First-principles data

the fcc Cu(111) / 1 atomic plane of hcp Ru(0001) / fcc Cu(111) junction (listed from the bottom up, coherent, strained by up to 6.5%, close-packed rows parallel, the two leads aligned) was studied in DFT-r2SCAN (remark: this method missed its lab check; an idealized interface; it has moments that may be an artifact), where its work of adhesion between the Ru and the upper Cu equals 3.68 J/m2.
Within ωB97M-V//r²SCAN+rVV10, the reaction O-H* + HfCl4 → O-HfCl3* + HCl at a full inhibitor layer of trimethoxy(propyl)silane (bound by Si(nPr)(OMe)3 + H* → SiC5H13O2* + CH4O; 1.6 per nm²) on OH-terminated amorphous Ta₂O₅ (4.7 OH nm⁻²) (supercell area of 1.27 nm²) (remark: not checked against measurements; one patch of a glass that a learned potential made; the slab has a lower form) is found to have a transition-state energy relative to the separated reactants of -0.77 eV, an activation barrier relative to the adsorbed state of 0.72 eV, an ETS(inhibited) − ETS(uninhibited), each at its best site of 0.60 eV, a reaction energy to the adsorbed products, relative to the separated reactants of -1.21 eV and an overall reaction energy, separated reactants to separated products of -0.89 eV.
S on O's site next to interstitial O in α-quartz SiO2 in P3221 (charge 0, C1 symmetry, local vibrational mode: the only one, mainly a stretch of Si-O, in a phonon gap) was studied in DFT-r2SCAN (remark: its lab check passed, but had no case like this), where its ν_harm(¹⁸O) − ν_harm(¹⁶O) for isotopic substitution of the defect O equals -32.4 cm⁻¹ and its change in harmonic wavenumber when one silicon-28 atom 1.63 Å from the defect's oxygen is replaced by silicon-30 equals -8.5 cm⁻¹.
The CTB on (111) in copper in Fm-3m (3% compressive strain normal to the plane, including the work done against the constant normal stress) was studied in LDA on r²SCAN geometries (remark: not checked against measurements), where its fault energy per unit area equals 30.6 mJ/m².